DFT results

Within DFT-PBE, Hf2Ag in I4/mmm, no. 139 is found to have a density of states within about 0.2 eV of the Fermi level of 0.419 states/eV per atom and a mean Fermi velocity of 4.551 10⁵ m/s. Within revTPSS, Fe3NiB2 in Fmm2, no. 42 (ε_[001] = -3%, uniaxial) is found to have a density of states within about 0.2 eV of the Fermi level of 0.583 states/eV per atom, a spin polarisation near the Fermi level of -13.87 % and a largest spin moment on one atom of 2.153 μB.